Hg3SeTe2 [I-4m2] (ε_[100] = -2.25%, uniaxial) was studied in HISS+SOC, where its atomic volume equals 32.0 Å3/atom.
Within DFT-r2SCAN, niobium phosphide [Pnma] (lattice parameters set to WP values) is found to have a near-Fermi-level density of states (DOS, window half-width ≈ 0.2 eV) of 0.326 states/eV per atom.
Within HSE12s, Mg2ZrS3O [Cm] is found to have a calculated minimum vertical band gap of 3.377 eV.
Ca2AuAs [Fm-3m] (lattice parameters set to Ca2AuSb values) was studied in revM11, where its calculated minimum vertical band gap equals 3.693 eV.
Within DFT-PBEsol, zinc pyroarsenate [C2/m] is found to have an E_form of -1.34 eV/atom.
Within PET-OMat-S (machine-learned potential), Cd3BeS2Se2 [R3m] is found to have an E_form of -0.63 eV/atom.
Within DFT (LDA), CsRbCaCl4 [I4mm] is found to have an E_form of -2.41 eV/atom.
Within PET-OMAD-S (machine-learned potential), AlB3N4 [P-43m] is found to have a Vickers hardness predicted by an empirical model of 34.45 GPa, a polycrystalline longitudinal sound velocity of 13.29 km/s, an isotropic aggregate V_S of 8.144 km/s and a Debye temperature from elastic constants of 1401 K.
Ga7P5As2 [R3m] was studied in GFN1-xTB (tight binding), where its atomic volume equals 22.9 Å3/atom.
Ta2NiSi2 [Immm] was studied in SevenNet-0 (machine-learned potential), where its G_Hill equals 62.17 GPa, its polycrystalline Young's modulus (Hill) equals 169.8 GPa, its Poisson's ratio from the Hill-averaged bulk and shear moduli equals 0.366, its polycrystalline longitudinal sound velocity equals 5.145 km/s, its isotropic aggregate V_S equals 2.368 km/s and its Debye temperature from elastic constants equals 327.4 K.
AgInRuH6 [P312] was studied in RPA@r2SCAN (remark: doubtful: it includes the strain energy of another functional's geometry), where its E_form equals 0.20 eV/atom.
NbVAu2 [P4/mmm] was studied in HISS, where its calculated E_gap equals 0.00 eV.